Computed values

cyclo[C(CH$_{2}$CH$_{3}$)(SiI$_{2}$)CHCHCHCH]* → cyclo[C(CH$_{2}$CH$_{3}$)(SiI)CHCHCHCH]* + I* on Ni/Si-terminated NiSi(111) was studied in RPBE//rev-vdW-DF2 (remark: the top lies below the separated reactants or products), where its forward barrier E$_{a}$,fwd, referenced to the adsorbed reactant equals -0.02 eV.
Ti(NH$_{2}$)Br$_{2}$* dissociation into TiBr$_{2}$* and NH$_{2}$* on the N/Ti-terminated TiN(100) surface was studied in optB88-vdW//rev-vdW-DF2 (remark: the same calculation in rev-vdW-DF2 missed its lab check), where its forward barrier E$_{a}$,fwd, referenced to the adsorbed reactant equals 1.33 eV.
Within rev-vdW-DF2, the elementary step CHCO* + * → CHC* + O* on Ru(0001) (remark: this method missed its lab check) is found to have a forward barrier E$_{a}$,fwd, referenced to the adsorbed reactant of 1.30 eV.
Within RPBE//rev-vdW-DF2, the dissociation of cyclo[CH$_{2}$CH$_{2}$CH$_{2}$CHCH$_{2}$CH$_{2}$CHCH]* into COD* and H* on the Rh(111) surface (cod: 1,5-cyclooctadiene) is found to have a forward barrier E$_{a}$,fwd, referenced to the adsorbed reactant of 0.43 eV.
Within rev-vdW-DF2, the NH(a) → H(a) + N(a) step on a hexagonal MoSi$_{2}$(10-11) slab terminated by Si (remark: this method missed its lab check) is found to have a forward barrier E$_{a}$,fwd, referenced to the adsorbed reactant of 1.39 eV.
loss of one I atom from adsorbed AlI$_{3}$ to the surface, forming AlI$_{2}$* and I*, on Al-terminated Al$_{3}$Ta(110) was studied in r²SCAN+rVV10//rev-vdW-DF2 (remark: the same calculation in rev-vdW-DF2 missed its lab check), where its forward barrier E$_{a}$,fwd, referenced to the adsorbed reactant equals 0.35 eV and its E$_{TS}$ relative to the gas-phase reactant equals -2.39 eV.
Within optB88-vdW//rev-vdW-DF2, the reaction MoO2(acac)2* → MoO2(CH3C(O)CC(CH3)O)(acac)* + H* on Mo(110) precovered with 11.4 Si per nm² (1.75 nm² cell, acac: acetylacetonate) (remark: the same calculation in rev-vdW-DF2 missed its lab check on clean surfaces' barriers; the barrier may be too high, as the path starts above the reactants' lowest state) is found to have a forward barrier E$_{a}$,fwd, referenced to the adsorbed reactant of 1.92 eV and an E$_{TS}$ relative to the gas-phase reactant of -1.43 eV.
the reaction MoH(Cp)* → MoH* + (Cp)* on Mo/N-terminated β-Mo2N(001) was studied in RPBE//rev-vdW-DF2 (remark: only an estimate, as no saddle converged), where its forward barrier E$_{a}$,fwd, referenced to the adsorbed reactant equals 1.96 eV.
the surface reaction CHCHC(CHC)CHC_ads → CCHCCHC_ads + C$_{2}$H$_{2}$_ads over Ni(111) was studied in optB88-vdW//rev-vdW-DF2 (remark: the same calculation in rev-vdW-DF2 missed its lab check), where its forward barrier E$_{a}$,fwd, referenced to the adsorbed reactant equals 0.92 eV.
loss of one I atom from adsorbed SiHI$_{2}$ to the surface, forming SiHI* and I*, on Si-terminated CoSi$_{2}$(111) was studied in optB88-vdW//rev-vdW-DF2 (remark: the same calculation in rev-vdW-DF2 missed its lab check), where its forward barrier E$_{a}$,fwd, referenced to the adsorbed reactant equals 0.06 eV.
Within r²SCAN+rVV10//rev-vdW-DF2, loss of one Cl atom from adsorbed SiHCl$_{3}$ to the surface, forming SiHCl$_{2}$* and Cl*, on Si-terminated Mo$_{3}$Si(110) (remark: the same calculation in rev-vdW-DF2 missed its lab check; DFT didn't follow the whole path) is found to have a forward barrier E$_{a}$,fwd, referenced to the adsorbed reactant of 0.00 eV and an E$_{TS}$ relative to the gas-phase reactant of -0.51 eV.
H loss from CH$_{2}$N* to give HCN* and H* on the Si-terminated (210) facet of HfSi (axis convention b < c < a) was studied in RPBE//rev-vdW-DF2, where its forward barrier E$_{a}$,fwd, referenced to the adsorbed reactant equals 1.21 eV.